Compound, Symmetry, Case, Theory, Result
monoclinic Ca2Be2TiN4, P21/m, -, DFT (PBE), volume 11.9 Å³ per atom
triclinic Cr3TiO6, P1, transition: Curie, r2SCAN linear response, mean-field Curie temperature by linear response 346 K
chalcopyrite zinc silicon arsenide, -, -, r2SCAN meta-GGA, shear modulus 48.7 GPa; Young's modulus 121 GPa
monoclinic YCdO2Cl, P2/m, -, r2SCAN+U, density 5.28 g/cm³